Calculated properties

[LDA] tantalum digermanide (TaGe2) (I4/mmm) (remark: doubtful: it includes the strain energy of another functional's geometry): formation energy from the elements = -0.26 eV per atom
[PET-OMat-S (machine-learned potential)] Zr2Ti2VN5 (R3m): C44 = 166.2 GPa, Poisson's ratio ν_H in the Hill approximation = 0.265, longitudinal wave velocity of the polycrystalline aggregate = 8.273 km/s, v_t (polycrystal) = 4.681 km/s, elastic Debye temperature θ_D = 708.7 K
[r2SCAN+rVV10] SnSSe (R3m), at the lattice parameters of WSSe: density of states N(E) averaged over approximately E_F ± 0.2 eV = 0.530 states/eV per atom, Fermi velocity averaged over the Fermi surface = 7.692 10⁵ m/s
[GW (G₀W₀@PBE)] GeSiO4 (Cmmm), (001)-plane biaxial strain: +1.5%: computed bandgap energy = 5.31 eV
[HSE06@PBE] silica (SiO2) (Cmcm), (100)-plane biaxial strain: +0.5%: computed bandgap energy = 7.24 eV; vs experiment: unstrained SiO2 (α-quartz, P3121): band gap 8.9 eV
[PBE] Ca2Au2Pb (P4/mbm), +2% uniaxial strain along [110], other dimensions held: density of states N(E) averaged over approximately E_F ± 0.2 eV = 0.434 states/eV per atom, uniaxial stress (tension positive) = 1.635 GPa
[WC] CdZn2P2 (P-42m) (remark: without LO-TO splitting): maximum zone-center phonon frequency (no LO-TO splitting) = 346 cm^-1
[HSE06@PBE] PbZrO2Se (P4/mmm), at 2.5 GPa: computed bandgap energy = 1.38 eV
[RPBE] Pb2SnTiO6 (Pmm2): computed min. direct gap = 2.249 eV
[PBEsol] K2TaSbO6 (Fm-3m): theoretical density = 6.301 g/cc, ⟨d_NN⟩ = 2.149 Å, a = 7.951 Å, mean distance d_avg of the 6 nearest atoms from the Sb site = 1.993 Å
[RPBE] Ba2CuWO6 (I4/mmm): total magnetic moment per atom = 0.00 μ_B/atom
[PBE] RuNiCu2 (Cm): minimum first-shell coordination distance d_min of Ni = 2.536 Å, longest Ni–X distance (X = first-shell neighbor) = 2.661 Å
[PBE] GeHfO4 (Cmmm): a = 6.591 Å, unit cell dimension b = 6.719 Å, c-axis length = 3.078 Å, theoretical density = 7.678 g/cc, ⟨d_NN⟩ = 1.961 Å, minimum first-shell coordination distance d_min of Hf = 2.066 Å
[PBEsol] cesium hexafluorobromate (CsBrF6) (R-3): formation energy from the elements = -1.63 eV per atom
[PET-OMAD-S (machine-learned potential)] W3ZrGeSi7 (I4mm) (remark: without LO-TO splitting): maximum zone-center phonon frequency (no LO-TO splitting) = 387 cm^-1
[PBE] PbFe2ZrO6 (R3): computed min. direct gap = 0.918 eV
[MACE-MPA-0 (machine-learned potential)] Si3CO8 (P1): formation energy from the elements = -2.42 eV per atom
[PBE] GdScO3 (Pnma), +1.5% uniaxial strain along [100] (remark: doubtful): m_e* = 4.30 m_e
[PET-MAD-S 1.6 (machine-learned potential)] MoGeSi (I4mm), (001) in-plane biaxial strain of +2%, no out-of-plane cell relaxation: E_strain = 15.44 meV/atom, average in-plane stress (tensile positive) = 8.515 GPa
[PET-OMAD-S (machine-learned potential)] ZrOS (P213): longitudinal wave velocity of the polycrystalline aggregate = 6.368 km/s, v_t (polycrystal) = 3.196 km/s, elastic Debye temperature θ_D = 430.7 K
[PBEsol] WMoAl10 (P312), (0001)-plane biaxial strain: -1%: density of states N(E) averaged over approximately E_F ± 0.4 eV = 0.189 states/eV per atom, E_strain = 2.923 meV/atom, average in-plane stress (tensile positive) = -3.061 GPa
[GFN1-xTB (tight binding)] α-silicon nitride, uniaxial [11-20] strain of -1%: E_strain = 0.865 meV/atom, uniaxial stress (tension positive) = -2.430 GPa
[PBEsol] Zn3In2Si3N8 (Pm), ε = -1.5% along [100], all other strain components zero: directionally averaged hole effective mass (harmonic mean) = 0.773 m_e, E_strain = 2.277 meV/atom, uniaxial stress (tension positive) = -4.048 GPa
[r2SCAN] gadolinia (Gd2O3) (P-3m1), at the lattice parameters of La2O3: lowest optical phonon frequency at Γ (imaginary shown as negative) = 35.93 cm^-1